{"compound": "the reaction Ir(Me-amd)(CO)2* + O* → Ir(CH3NC(CH3)NCH2)(CO)2* + OH* on Ir(111) precovered with 7.4 O per nm²", "system": "1.61 nm² cell, Me-amd: N,N'-dimethylacetamidinate", "method": "RPBE//rev-vdW-DF2", "activation barrier from the separately adsorbed reactants [eV]": 0.56}
{"compound": "reaction H2O* + Cl* → HCl* + OH* on Al/Cu-terminated θ-CuAl2(101)", "method": "RPBE//rev-vdW-DF2", "remark": "the top lies below the separated reactants or products", "activation barrier from the separately adsorbed reactants [eV]": 0.60}
{"compound": "reaction Rh(EtCp)(chd)* + O* → Rh(EtCp)* + cyclo[CH(O)CHCH2CH2CHCH]* on Rh(100)", "system": "chd: 1,3-cyclohexadiene", "method": "r2SCAN+rVV10//rev-vdW-DF2", "remark": "the same calculation in rev-vdW-DF2 missed its lab check; the path may rise further; only an estimate, as no saddle converged", "activation barrier from the separately adsorbed reactants [eV]": 0.49}
{"compound": "the reaction H2* + Br* → HBr* + H* on Al-terminated D023-ZrAl3(110)", "method": "rev-vdW-DF2", "remark": "this method missed its lab check; the saddle has no imaginary mode on a rigid slab", "activation barrier from the separately adsorbed reactants [eV]": 1.53}
{"compound": "reaction Hf(CH3O)(MeCp)2(CH3)(NH)* + H* → Hf(CH3O)(MeCp)2(NH)* + CH4* on Hf/N-terminated HfN(100)", "method": "r2SCAN+rVV10//rev-vdW-DF2", "remark": "the same calculation in rev-vdW-DF2 missed its lab check; a much lower path may exist", "activation barrier from the separately adsorbed reactants [eV]": 2.52}
{"compound": "reaction Ti(Cp)* + H* → Ti* + CpH* on Si/Ti-terminated Ti5Si3(0001)", "method": "RPBE//rev-vdW-DF2", "remark": "the program warned about an electronic state; the path's real top is probably higher; only an estimate, as no saddle converged", "activation barrier from the separately adsorbed reactants [eV]": 3.47}
{"compound": "elementary step AlI3(ads) + CuI(ads) → AlI4(ads) + Cu(ads) on η2-CuAl(001) (Al/Cu termination, axes b < c < a)", "method": "RPBE//rev-vdW-DF2", "remark": "only an estimate, as no saddle converged; further bonds break past the saddle", "activation barrier from the separately adsorbed reactants [eV]": 1.23}
{"compound": "N2H4(a) + I(a) → NH2NH(a) + HI(a) step on a β-Mo2N(001) slab with both Mo and N in the terminating layer", "method": "optB88-vdW//rev-vdW-DF2", "remark": "the same calculation in rev-vdW-DF2 missed its lab check", "activation barrier from the separately adsorbed reactants [eV]": 1.99}
{"compound": "reaction Si2H6* + Cl* → SiH3SiH2* + HCl* on Si-terminated tetragonal MoSi2(112) precovered with 4.8 Cl per nm²", "system": "slab area 1.24 × 10⁻¹⁴ cm² per cell", "method": "RPBE//rev-vdW-DF2", "remark": "the surface itself rearranges; the layer rearranges into a higher form than its reference, and a lower one may exist", "activation barrier from the separately adsorbed reactants [eV]": 1.45, "reverse activation barrier from the separately adsorbed products [eV]": 0.76, "energy of the transition state less that on the clean surface, both relative to the gas [eV]": 1.15}
{"compound": "the reaction Ti(CH3)Cl3* + Si* → Ti(CH3)Cl2* + SiCl* on Si-terminated C54-TiSi2(111) precovered with 8.8 Si per nm²", "system": "1.36 nm² cell", "method": "RPBE//rev-vdW-DF2", "remark": "the barrier may be too low, as DFT didn't follow the whole path; DFT didn't follow the whole path", "activation barrier from the separately adsorbed reactants [eV]": 0.26}
{"compound": "step N2H4* + F* → NH2NH* + HF* on Ru(0001) with a preadsorbed F coverage of 11.8 nm⁻²", "system": "slab area 1.02 × 10⁻¹⁴ cm² per cell", "method": "r2SCAN+rVV10//rev-vdW-DF2", "remark": "the same calculation in rev-vdW-DF2 missed its lab check on clean surfaces' barriers", "activation barrier from the separately adsorbed reactants [eV]": 0.96}
{"compound": "the reaction PtF2* + H* → PtF* + HF* on Pt(111)", "method": "r2SCAN+rVV10//rev-vdW-DF2", "remark": "the same calculation in rev-vdW-DF2 missed its lab check; the path may rise further; only an estimate, as no saddle converged", "activation barrier from the separately adsorbed reactants [eV]": 0.47}